DFT results

KLi2AsBr6 (space group R-3, rhombohedral) by r2SCAN + SOC → r2SCAN gap with SOC 3.37 eV
Ca2Ni (space group Pnma, orthorhombic) by r2SCAN+rVV10 → stiffness coefficient c11 39.0 GPa, stiffness coefficient c12 17.8 GPa, stiffness coefficient c13 14.6 GPa, stiffness coefficient c22 56.8 GPa, stiffness coefficient c23 13.3 GPa, stiffness coefficient c33 48.4 GPa
Zr2CrSi2 (space group C2/m, monoclinic) by r2SCAN → magnetic moment per atom 0.0 μB/atom
AcTcO4F2 (space group P1, triclinic) by r2SCAN → electron effective mass 7.30 m_0